Computed values

According to PBEsol, the band of the S-H stretch of SH bonded to Zn (the lower in wavenumber of 2 such; one mode per cell) on H2S/zb-ZnS(110) (one molecule per top-layer Zn, 1/3 dissociated into SH and H) (1.2 nm² cell) (remark: not checked against measurements) has an infrared intensity (per cell, field normal to the surface) of 8.6 km/mol.
At the harmonic transition-state theory on RPBE//rev-vdW-DF2 level, the bond-breaking step that turns adsorbed CH3N(CH)CH2CH2N(CH2)CH3 into adsorbed CH3N(C)CH2CH2N(CH2)CH3 plus hydrogen adatom on Al/Co-terminated CoAl(110) shows a log10 of the forward rate constant in s⁻¹ (200 °C) of 13.0, a log10 of the forward rate constant in s⁻¹ (300 °C) of 13.1, a log10 of the forward rate constant in s⁻¹ (400 °C) of 13.1 and a log10 of the backward rate constant in s⁻¹ (300 °C, per site at unit coverages) of -2.4.